Simulation summary

Formula	Space group	System	Method	Remark	Result
Ni2ZnGa	Fm-3m	(110) surface	DFT (r2SCAN)	on (110), next to Ni	H2 dissociation barrier relative to the adsorbed molecule at the r2SCAN level 0.02 eV; ETS(H2 dissociation, r²SCAN) -0.12 eV; EFS(H2 dissociation, adjacent fragments, r²SCAN) -0.92 eV
(110) La3Ir3O11 surface	Pn-3	-	DFT (r2SCAN)	on the O side of (110), next to Ir	H2 dissociation barrier relative to the adsorbed molecule at the r2SCAN level 0.62 eV; ETS(H2 dissociation, r²SCAN) -0.18 eV
(01-12) Ca7Nb2O12 surface	R32	-	DFT (r2SCAN)	on (01−12), nearest to Ca and O	H2 dissociation barrier relative to the adsorbed molecule at the r2SCAN level 0.07 eV; ETS(H2 dissociation, r²SCAN) -0.11 eV
(10-11) LaNi2H6 surface	P6/mmm	-	DFT (r2SCAN)	on (10−11), nearest to Ni	H2 dissociation barrier relative to the adsorbed molecule at the r2SCAN level 1.00 eV; DFT-r2SCAN reaction barrier for H2 dissociation starting from the free molecule and clean surface 0.88 eV; EFS(H2 dissociation, adjacent fragments, r²SCAN) 0.07 eV; ETS(H2 dissociation, r²SCAN) 0.88 eV
Rh2SnTe	P21	(100) surface	DFT (r2SCAN)	on (100), next to Rh	H2 dissociation barrier relative to the adsorbed molecule at the r2SCAN level 0.14 eV; EFS(H2 dissociation, adjacent fragments, r²SCAN) -0.14 eV; ETS(H2 dissociation, r²SCAN) -0.13 eV
(01-18) Y2NiBi2 surface	R3m	-	DFT (r2SCAN)	on the second side of (01−18), next to Ni	H2 dissociation barrier relative to the adsorbed molecule at the r2SCAN level 0.00 eV; ETS(H2 dissociation, r²SCAN) -0.79 eV
(111) RuP surface	P213	-	DFT (r2SCAN)	on the Ru side of (111), next to Ru	H2 dissociation barrier relative to the adsorbed molecule at the r2SCAN level 0.10 eV; EFS(H2 dissociation, adjacent fragments, r²SCAN) -0.71 eV; ETS(H2 dissociation, r²SCAN) -0.52 eV
(001) TlCu6Pd25S14 surface	Cm	-	DFT (r2SCAN)	on the Pd side of (001), next to Pd	H2 dissociation barrier relative to the adsorbed molecule at the r2SCAN level 0.22 eV; EFS(H2 dissociation, adjacent fragments, r²SCAN) -0.50 eV; ETS(H2 dissociation, r²SCAN) -0.35 eV
(10-1) K2MgSnO4 surface	P2/c	-	DFT (r2SCAN)	on (10−1), next to K and O	H2 dissociation barrier relative to the adsorbed molecule at the r2SCAN level 0.58 eV; DFT-r2SCAN reaction barrier for H2 dissociation starting from the free molecule and clean surface 0.48 eV; EFS(H2 dissociation, adjacent fragments, r²SCAN) 0.48 eV; ETS(H2 dissociation, r²SCAN) 0.48 eV
(131) Na3Sr2TaO6 surface	C2/m	-	DFT (r2SCAN)	on (131), nearest to O	H2 dissociation barrier relative to the adsorbed molecule at the r2SCAN level 0.02 eV; ETS(H2 dissociation, r²SCAN) -0.08 eV
(010) Tb3Pd3Ga8 surface	Cmcm	-	DFT (r2SCAN)	on (010), nearest to Ga	H2 dissociation barrier relative to the adsorbed molecule at the r2SCAN level 0.20 eV; DFT-r2SCAN reaction barrier for H2 dissociation starting from the free molecule and clean surface 0.03 eV; EFS(H2 dissociation, adjacent fragments, r²SCAN) -0.53 eV; ETS(H2 dissociation, r²SCAN) 0.03 eV
(100) BaTaO3 surface	Pm-3m	-	DFT (r2SCAN)	on (100), next to Ba	H2 dissociation barrier relative to the adsorbed molecule at the r2SCAN level 0.02 eV; ETS(H2 dissociation, r²SCAN) -0.21 eV
ScRh2Si2	I4/mmm	(001) surface	DFT (r2SCAN)	on the Sc side of (001), next to Sc and Si	H2 dissociation barrier relative to the adsorbed molecule at the r2SCAN level 0.50 eV; DFT-r2SCAN reaction barrier for H2 dissociation starting from the free molecule and clean surface 0.32 eV; ETS(H2 dissociation, r²SCAN) 0.32 eV
(001) Rh2BiSb surface	P21/m	-	DFT (r2SCAN)	on (001), next to Rh	H2 dissociation barrier relative to the adsorbed molecule at the r2SCAN level 0.20 eV; ETS(H2 dissociation, r²SCAN) -0.04 eV; EFS(H2 dissociation, adjacent fragments, r²SCAN) -0.10 eV
(001) RhPdAuIn2 surface	Amm2	-	DFT (r2SCAN)	on the RhIn side of (001), next to Rh	H2 dissociation barrier relative to the adsorbed molecule at the r2SCAN level 0.02 eV; ETS(H2 dissociation, r²SCAN) -0.27 eV; EFS(H2 dissociation, adjacent fragments, r²SCAN) -0.33 eV
Ba4WO7	P21	(001) surface	DFT (r2SCAN)	on (001), next to Ba and O	H2 dissociation barrier relative to the adsorbed molecule at the r2SCAN level 0.09 eV; ETS(H2 dissociation, r²SCAN) -0.08 eV; EFS(H2 dissociation, adjacent fragments, r²SCAN) -0.59 eV
(110) Rh2Pd6ZnIn7 surface	Fd-3m	-	DFT (r2SCAN)	on the RhPd3ZnIn3 side of (110), next to Rh	H2 dissociation barrier relative to the adsorbed molecule at the r2SCAN level 0.03 eV; ETS(H2 dissociation, r²SCAN) -0.42 eV; EFS(H2 dissociation, adjacent fragments, r²SCAN) -0.54 eV
(01-12) delafossite AgInO2 surface	-	-	DFT (r2SCAN)	on (01−12), next to In and O	H2 dissociation barrier relative to the adsorbed molecule at the r2SCAN level 0.67 eV; DFT-r2SCAN reaction barrier for H2 dissociation starting from the free molecule and clean surface 0.58 eV; ETS(H2 dissociation, r²SCAN) 0.58 eV
(010) ZrPdAgAu surface	Pmn21	-	DFT (r2SCAN)	on (010), nearest to Zr	H2 dissociation barrier relative to the adsorbed molecule at the r2SCAN level 0.29 eV; ETS(H2 dissociation, r²SCAN) -0.07 eV
(100) MgZn2S3 surface	Cmc21	-	DFT (r2SCAN)	on (100), next to S and Zn	H2 dissociation barrier relative to the adsorbed molecule at the r2SCAN level 1.20 eV; DFT-r2SCAN reaction barrier for H2 dissociation starting from the free molecule and clean surface 1.13 eV; EFS(H2 dissociation, adjacent fragments, r²SCAN) 0.89 eV; ETS(H2 dissociation, r²SCAN) 1.13 eV
(101) BaLaSiO3N surface	Pnma	-	DFT (r2SCAN)	on (101), next to Ba and La	H2 dissociation barrier relative to the adsorbed molecule at the r2SCAN level 0.03 eV; ETS(H2 dissociation, r²SCAN) -0.08 eV
(112) Ni2Cu2Zn3Sn surface	P-4m2	-	DFT (r2SCAN)	on (112), next to Ni	H2 dissociation barrier relative to the adsorbed molecule at the r2SCAN level 0.07 eV; ETS(H2 dissociation, r²SCAN) -0.11 eV
(011) Pd6Ge2Bi surface	Pnma	-	DFT (r2SCAN)	on (011), next to Pd	H2 dissociation barrier relative to the adsorbed molecule at the r2SCAN level 0.46 eV; DFT-r2SCAN reaction barrier for H2 dissociation starting from the free molecule and clean surface 0.16 eV; EFS(H2 dissociation, adjacent fragments, r²SCAN) -0.24 eV; ETS(H2 dissociation, r²SCAN) 0.16 eV
(001) Rh5CuIn6 surface	Pmmn	-	DFT (r2SCAN)	on (001), next to Rh	H2 dissociation barrier relative to the adsorbed molecule at the r2SCAN level 0.02 eV; ETS(H2 dissociation, r²SCAN) -0.27 eV; EFS(H2 dissociation, adjacent fragments, r²SCAN) -0.32 eV
(102) Li2NiZnSb2 surface	I-42d	-	DFT (r2SCAN)	on (102), next to Li and Ni	H2 dissociation barrier relative to the adsorbed molecule at the r2SCAN level 0.06 eV; ETS(H2 dissociation, r²SCAN) -0.35 eV; EFS(H2 dissociation, adjacent fragments, r²SCAN) -0.54 eV
(116) ZrZnGa22As24 surface	I-4m2	-	DFT (r2SCAN)	on the ZrZnGa10As12 side of (116), next to As and Zr	H2 dissociation barrier relative to the adsorbed molecule at the r2SCAN level 0.24 eV; ETS(H2 dissociation, r²SCAN) -0.11 eV
(021) FeRuGa6 surface	Cmmm	-	DFT (r2SCAN)	on (021), next to Ru	H2 dissociation barrier relative to the adsorbed molecule at the r2SCAN level 0.08 eV; ETS(H2 dissociation, r²SCAN) -0.73 eV
(10-10) Ga38As33 surface	P31m	-	DFT (r2SCAN)	on the Ga side of (10−10), next to As and Ga	H2 dissociation barrier relative to the adsorbed molecule at the r2SCAN level 0.58 eV; DFT-r2SCAN reaction barrier for H2 dissociation starting from the free molecule and clean surface 0.5 eV; EFS(H2 dissociation, adjacent fragments, r²SCAN) 0.03 eV; ETS(H2 dissociation, r²SCAN) 0.50 eV
(011) Pd6Ge2Te surface	Pnma	-	DFT (r2SCAN)	on (011), next to Pd	H2 dissociation barrier relative to the adsorbed molecule at the r2SCAN level 0.39 eV; DFT-r2SCAN reaction barrier for H2 dissociation starting from the free molecule and clean surface 0.09 eV; EFS(H2 dissociation, adjacent fragments, r²SCAN) 0.03 eV; ETS(H2 dissociation, r²SCAN) 0.09 eV
(2-1-12) RhTi3Se6 surface	P-31m	-	DFT (r2SCAN)	on (2−1−12), next to Rh	H2 dissociation barrier relative to the adsorbed molecule at the r2SCAN level 0.04 eV; ETS(H2 dissociation, r²SCAN) -0.40 eV; EFS(H2 dissociation, adjacent fragments, r²SCAN) -0.68 eV
ScTaGe4	Amm2	(100) surface	DFT (r2SCAN)	on (100), next to Ta	H2 dissociation barrier relative to the adsorbed molecule at the r2SCAN level 0.33 eV; ETS(H2 dissociation, r²SCAN) -0.20 eV
(010) CaTiN2 surface	Cmc21	-	DFT (r2SCAN)	on (010), next to Ca and N	H2 dissociation barrier relative to the adsorbed molecule at the r2SCAN level 0.06 eV; ETS(H2 dissociation, r²SCAN) -0.12 eV; EFS(H2 dissociation, adjacent fragments, r²SCAN) -1.17 eV